DFT results

| crystal | method | remark | mass density [g/cm³] |
|---|---|---|---|
| amorphous Mo40Al23Y20Zr17 | DFT-r2SCAN | a learned potential made the glass | 6.40 |